B3LYP-D4/C-PCM run on the fifth transition state in the aqueous cleavage of the Si-O bond of SiF3-OSi(OH)3 (a cluster model of SiO2) by HO2⁻ (keeping its O-O bond), 3 further explicit waters, etchant at 1 mol/L, associative path; at this point: H transfer (remark: the vibrations don't confirm a saddle) finished: d(Si–O) for the bond to the leaving group = 1.830 Å
TASK run on V_O with added H near the a-SiO2/a-InGaZnO4 interface, 5.6 Å into the amorphous SiO2 from interface 1 (remark: one site in one model; one charge is only metastable; the passivant doesn't stay bonded at the defect; its depth differs with its charge; the same calculation in HSE06 missed its lab check) finished: (+2/+1) charge transition level above the VBM of amorphous InGaZnO4 = -0.25 eV
LDA run on polar orthorhombic Hf0.5Zr0.5O2 whose cation sites are 3.12% La and 3.12% Ga, with 1.56% of the O sites vacant to compensate, stress-free, one quasi-random Hf15Zr15LaGaO63 cell (remark: not checked against measurements) finished: tr(ε∞)/3 = 5.32
r²SCAN+rVV10 run on unsupported (100) nanosheet comprising 6 cationic layers of orthorhombic Pca21-Hf0.5Zr0.5O2, polar axis c, Hf and Zr in alternate planes, with 4 H2O taken up on each face per 26 Å² cell (remark: not checked against measurements) finished: average metal–oxygen bond distance for O bonded to 3 cations at the negatively poled surface = 2.13 Å, ⟨q_Bader⟩ of O bound to 3 cations at the P− face = -1.33 e, mean bond distance of OH with 1 neighboring cation at the surface with negative polarization charge = 2.15 Å, average Bader charge of OH coordinated to 1 cation on the negatively polarized surface = -0.71 e, average cation–OH bond length for 2-fold coordinated OH on the negative polar surface = 2.14 Å, mean Bader charge on OH bonded to 2 cations at the negative polar face = -0.67 e
LAK on r²SCAN geometries run on amorphous ternary oxide containing gallium and zinc in a mole ratio of 2 to 1, O atom (bonded to 3 Ga; 3.96 Å from the defect) at an O vacancy holding one H (charge +1; as H on metal; the missing O was bonded to 3 Ga; nearest metals Ga at 1.8 Å, Ga at 2.0 Å, Ga at 2.3 Å, Zn at 3.2 Å and Ga at 3.3 Å) (remark: such values missed their lab check; a learned potential made the glass) finished: ¹⁷O NMR quadrupolar coupling parameter C_Q = 5.42 MHz
harmonic transition-state theory on r²SCAN+rVV10//rev-vdW-DF2 run on reaction hfac* → CF3C(O)CC(CF3)O* + H* on Al-terminated θ-CuAl2(001), hfac: hexafluoroacetylacetonate (remark: the same calculation in rev-vdW-DF2 missed its lab check on barriers; the surface itself rearranges; the saddle has no imaginary mode on a rigid slab; a much lower path may exist) finished: log10 of the forward rate coefficient in s⁻¹ at 200 °C = -7.8, log10 of the forward rate coefficient in s⁻¹ at 300 °C = -4.1, log10 of the forward rate coefficient in s⁻¹ at 400 °C = -1.5
transition-state theory on r²SCAN+rVV10 run on clean C54-TiSi2(001) surface, reaction AcOH → OAc* + H* (by O-H scission, with further changes of bonds; AcOH = acetic acid), 1.57 nm² cell, gas at 10 Pa (remark: this method missed its lab check on sticking probabilities; assumes that the H is carried off; includes a rearrangement of the surface; other bonds change too; the slab has a lower form) finished: log10(net TOF / s⁻¹) at 150 °C, without competing reactions = 4.2, log10(net TOF / s⁻¹) at 250 °C, without competing reactions = 4.5, log10(net TOF / s⁻¹) at 350 °C, without competing reactions = 4.4, log10(net TOF / s⁻¹) at 450 °C, without competing reactions = 4.4
r²SCAN-D4//ωB97X-D3(BJ) run on the gas-phase ion-pair formation e⁻ + Ge(NCO)4 → Ge(NCO)3⁺ + NCO⁻ + e⁻ (remark: not checked against measurements) finished: thermochemical threshold Eth(0 K) = 8.73 eV